Calculated properties

beta-Gd₂B₄O₉
functional: r2SCAN
formation enthalpy: -3.06 eV/atom

tetragonal Al₂TeS₄ in P4/mcc
functional: r2SCAN
formation enthalpy: -0.75 eV/atom

monoclinic Ag₁₆Cd₇TcSi₈Te₈Se₂₄ in Cm
functional: r2SCAN+rVV10
formation enthalpy: -0.30 eV/atom

W5Mo7 in P2/m
functional: r2SCAN
formation enthalpy: 0.00 eV/atom

Ca3Zn3Al10Te20 in P1
functional: r2SCAN
formation enthalpy: -0.74 eV/atom

orthorhombic MgGaAlO₄ in Imma
functional: r2SCAN
formation enthalpy: -2.82 eV/atom

monoclinic CdZnGaAlSbAsS₂ in P2₁
functional: r2SCAN
formation enthalpy: -0.62 eV/atom

Ir2Sb2TeS in P21
functional: r2SCAN+rVV10
formation enthalpy: -0.30 eV/atom

monoclinic Ni₂GeSi in P2₁/m
functional: r2SCAN
formation enthalpy: -0.36 eV/atom

cubic Ag₂₄Cd₇O₃₂ in I23
functional: r2SCAN
formation enthalpy: -0.38 eV/atom

rhombohedral Li₂SbAsO₆ in R3
functional: r2SCAN+rVV10
formation enthalpy: -1.81 eV/atom

hexagonal Hf₅Tl₂B₈ in P6̄m2
functional: r2SCAN
formation enthalpy: -0.84 eV/atom